Computed values

Q: What does DD-RSH-CAM give for Be on La's site in rhombohedral LaAlO3 [R-3c] (remark: this method missed its lab check)?
A: The lowest stable charge is -1 e.

Q: What does RPBE//rev-vdW-DF2 give for CH3I adsorbed on Sc/Si-terminated ScSi(010) (axes c < a < b) (remark: the same calculation in rev-vdW-DF2 missed its lab check)?
A: The adsorption energy (negative if bound) is -0.37 eV and the formation energy (against CH4(g), HI(g) and H2(g)) is 0.37 eV.

Q: What does PBE0-D3(BJ)/SMD//B3LYP-D4 give for the aqueous oxidation of the Si-Si bond of SiHF2-SiH3 (a silicon cluster model) by peracetic acid with HF (3 further explicit waters, etchant at 1 mol/L, its parts already together, multistep oxidation) (remark: this method missed its lab check)?
A: The Gibbs energy of the reactant complex relative to the separated reactants (25 °C) is 20.4 kJ/mol, the Gibbs energy of the first transition state relative to the separated reactants (Si-O forms and 3 H transfers, 25 °C) is 30.5 kJ/mol, the Gibbs energy of the intermediate relative to the separated reactants (adduct, 25 °C) is 30.4 kJ/mol, the Gibbs energy of the second transition state relative to the separated reactants (Si-O forms, Si-Si breaks, O-O breaks and H transfer, 25 °C) is 42.4 kJ/mol and the Gibbs energy of the product complex relative to the separated reactants (25 °C) is -520.7 kJ/mol.

Task: estimate the r2SCAN+rVV10//rev-vdW-DF2 result for N2O* → NO* + N* on EtCp-precovered Ir(111) (1.9 EtCp/nm²) (1.61 nm² cell) (remark: the same calculation in rev-vdW-DF2 missed its lab check on clean surfaces' barriers; the clean surface's cell may differ in width).
Answer: energy of the transition state less that on the clean surface, both relative to the gas 0.04 eV

Task: estimate the RPBE//r2SCAN+rVV10 result for the reaction O-H* + TiCp(NMe2)3 → O-Ti(C5H5)(NMe2)2* + HNMe2 (first ligand exchange) on hydroxylated α-cristobalite SiO2(101) (single silanols, 4.9 OH/nm²) (1.63 nm² cell) (remark: r2SCAN+rVV10 missed its lab check on barriers; a barrierless path may exist; a higher saddle may lie on the way; the saddle covers only a later part of the step; the saddle covers only part of the step).
Answer: reverse barrier (from the adsorbed products) -0.13 eV

Task: estimate the DD-RSH-CAM result for substitutional K on the B site in cubic BAs [F-43m] (remark: not converged with the cell's size).
Answer: transition level above valence band (+1/0) 0.40 eV, transition level below conduction band (+1/0) 1.40 eV, transition level above valence band (0/-1) 0.93 eV, transition level below conduction band (0/-1) 0.86 eV, transition level above valence band (-1/-2) 1.42 eV and transition level below conduction band (-1/-2) 0.37 eV

Task: estimate the harmonic transition-state theory on r2SCAN+rVV10//rev-vdW-DF2 result for the reaction Hf(cyclo[CCHCHCHCH])Cp(NH)Cl* → HfCp(NH)Cl* + cyclo[CCHCHCHCH]* on Hf/N-terminated HfN(100) (remark: the same calculation in rev-vdW-DF2 missed its lab check on barriers; DFT didn't follow the whole path).
Answer: log10 of the forward rate constant in s⁻¹ (200 °C) 3.2, log10 of the forward rate constant in s⁻¹ (300 °C) 4.8, log10 of the forward rate constant in s⁻¹ (400 °C) 5.8 and log10 of the backward rate constant in s⁻¹ (300 °C, per site at unit coverages) 6.3

Task: estimate the DFT (r2SCAN) result for an interstitial Ni atom in a-SiOₓ (x = 1.5) (charge +2, mean over cells' lowest sites) (remark: this method missed its lab check; the glass is a bond-switching model).
Answer: distance from Ni to its nearest atom 2.04 Å

Q: What does optB86b-vdW on r2SCAN geometries give for Rh diffusing by the vacancy mechanism in cubic HfC [Fm-3m] (on C's site, paired with a vacancy of C) (remark: not checked against measurements)?
A: The solute-vacancy binding energy (positive if they attract) is 0.30 eV.

Q: What does hybrid DFT (HSE06) give for Ga on Zr's site next to Ge on Zr's site in monoclinic ZrO2 [P21/c] (charge 0, spin 1/2, about C1 symmetry, nucleus: O with 1 Ge at 1.88 Å and 1 Zr at 2.37 Å, with the most spin) (remark: a lower, rearranged state exists)?
A: The principal ¹⁷O hyperfine value (smallest in size) is 19.1 MHz, the principal ¹⁷O hyperfine value (middle in size) is 21.0 MHz, the principal ¹⁷O hyperfine value (largest in size) is -263 MHz and the core-polarization part of the isotropic ¹⁷O hyperfine coupling is 81.6 MHz.

Q: What does DD-PBE0 on HSE06 geometries give for Bi on Si's site next to interstitial Si in diamond cubic Si [Fd-3m] (charge 0, spin 1/2, about Cs symmetry, nucleus: Si with 4 Si at 2.32 to 2.37 Å, 5.11 Å from the atom with the most spin, mean of 2 alike) (remark: the isotropic part lacks core polarization)?
A: The isotropic ²⁹Si hyperfine coupling a is -41.9 MHz and the axial ²⁹Si hyperfine coupling b (A∥ = a + 2b) is -2.78 MHz.

Q: What does rev-vdW-DF2 give for a lone rhodium adatom on otherwise adsorbate-free β-Mo2N(001) (remark: the same calculation in r2SCAN+rVV10 missed its lab check on barriers)?
A: The hopping diffusion barrier in the easiest direction is 1.074 eV and the hopping diffusion barrier in the second easiest direction is 1.125 eV.

Q: What does RPBE on r2SCAN geometries give for Be substituting for Ta in amorphous Ta50Si20N30 (mean over sites) (remark: not checked against measurements; a learned potential made the glass)?
A: The substitution energy (against bulk Be and bulk Ta) is 1.01 eV.

Q: What does DFT (r2SCAN) give for a Ga atom (neighbours O at 1.89, 1.90, 1.92 and 2.31 Å; nearest metal Ga at 2.70 Å; 2.25 Å from the defect) with the most spin in its sphere at an O vacancy holding one H (charge 0; as H on metal; the missing O was bonded to 2 Ga and 1 Zn; nearest metals Zn at 1.7 Å, Ga at 1.8 Å, Ga at 2.2 Å, Zn at 3.8 Å and Zn at 3.8 Å) in amorphous gallium-zinc oxide (2:1 Ga:Zn) (remark: not checked against measurements; a learned potential made the glass; the structure isn't a minimum in HSE06; it may ionize in a larger cell; this method's Ga and In couplings were 30 to 70% too small in two measured radicals; the isotropic part lacks core polarization; this form is never the stable one in HSE06)?
A: The isotropic ⁶⁹Ga hyperfine coupling is 3169 MHz, the principal ⁶⁹Ga hyperfine value (smallest in size) is 3105 MHz, the principal ⁶⁹Ga hyperfine value (middle in size) is 3107 MHz and the principal ⁶⁹Ga hyperfine value (largest in size) is 3294 MHz.

Task: estimate the r2SCAN-D4//ωB97X-D3(BJ) result for the product complex of the gas-phase abstraction Cu(dmap)2 + OH → Cu(CH3N(CH2)CH2CH(CH3)O)(dmap) + H2O (singlet; dmap: 1-dimethylamino-2-propoxide) (remark: not checked against measurements).
Answer: enthalpy at 298 K relative to the separated reactants -250.6 kJ/mol

Task: estimate the r2SCAN+rVV10 result for lanthanum- and potassium-codoped perovskite CaTiO3, 1 La and 1 K for Ca per 8 formula units (lowest arrangement found, stress-free, space group R3, pseudocubic axes a ≤ b ≤ c) (remark: not checked against measurements).
Answer: lattice constant a 3.843 Å, lattice constant b 3.843 Å, lattice constant c 3.843 Å and volume per formula unit 56.76 Å³